DFT results

At the r2SCAN+rVV10 level, the (001) surface of Ce2MnN3 (space group Immm) shows a surface formation energy of 1.5 J/m2. At the PBE0 level, BaSi4O9 (space group C2/m) shows a calculated direct gap Eg^dir of 7.49 eV, a calculated E_gap with SO coupling of 7.39 eV, a density ρ of 3.16 g/cm3 and an energy relative to the most stable decomposition products of 17 meV per atom. At the band alignment in G0W0 (on r2SCAN's bands) level, the (0001) surface of K6ZnAs2Te (space group R-3m) shows an ionization energy (G0W0) of 3.62 eV and an E_vac − E_CBM (G0W0, most stable face) of 1.39 eV. At the DFT (r2SCAN) level, Ti2Si2SbAs (space group P4mm) shows a density ρ of 5.73 g/cm3, a crystal binding energy relative to isolated atoms of 4.57 eV atom⁻¹ and a total DOS at the Fermi energy of 0.395 per eV per atom. According to DFT (r2SCAN), Hf35TlSn3GeC28Sb10 (space group R3) has a rigidity modulus of 37 GPa and a Young's modulus of 90 GPa. At the DFT (r2SCAN) level, the (11-20) surface of CuBe2ScO4 (space group P-3m1) shows an ionization potential (IP) of 3.8 eV. At the DFT (r2SCAN) level, YHfN2 (space group I4_1/amd) shows an E_form of -1.9 eV atom⁻¹. According to DFT (r2SCAN), the (010) surface of Mn3Bi (space group Cmcm) (slab: large) has a r²SCAN adsorption energy of H of 0.23 eV, a r²SCAN adsorption energy of S of -0.11 eV and a r²SCAN adsorption energy difference ΔE_H* − ΔE_S* of 0.34 eV.